orthorhombic CuGeO3, 2D slab, 1L by rVV10 (remark: not the ground state) → nearest-neighbor distance averaged over all atoms 1.826 Å, geometric thickness (center to center of the outermost atoms) 6.443 Å, unit cell dimension a 2.974 Å, unit-cell edge length b 7.701 Å
monoclinic Sn2Ti2ZrSe10 (#12), 2D slab, 1L by r²SCAN+D3(BJ) → nearest-neighbor distance averaged over all atoms 2.610 Å, geometric thickness (center to center of the outermost atoms) 3.243 Å, unit cell dimension a 3.713 Å, unit-cell edge length b 32.34 Å
tetragonal CrCu2S4 (#111), 2D slab, 1L by r²SCAN+rVV10 → nearest-neighbor distance averaged over all atoms 2.160 Å, geometric thickness (center to center of the outermost atoms) 2.556 Å, unit cell dimension a 5.215 Å
RbO3 (P21/c), (010) surface, 11.3 Å film by PBEsol → nearest-neighbor distance averaged over all atoms 1.720 Å, vertical distance between the film's topmost and bottommost nuclei 9.706 Å, shortest nearest-neighbor distance 1.317 Å